Computed values

We ran r²SCAN on Rb3ReO4 (space group Imm2) (lattice fixed to that of Cs3ReO4) and found that its electron band mass is 2.03 m_e.

We ran GLLB-SC on R-Nb2O5 (space group C2/m) (+1.2% uniaxial strain along [001]) and found that its electron band mass is 0.83 m_e. Experimentally, unstrained Nb2O5 (phase not stated) has an electron mass of 3 m_e (density-of-states).